DFT results

Q: What does rev-vdW-DF2 give for SrSbAs$_{2}$ (No. 12) (remark: doubtful: it includes the strain energy of another functional's geometry)?
A: The energy of mixing from SrSb3 and SrAs3 in the C2/m structure is 10.76 meV/atom.

Q: What does HISS give for AuCa$_{2}$ (No. 64) (+1% uniaxial strain along [100])?
A: The volume is 35.0 Å³ per atom.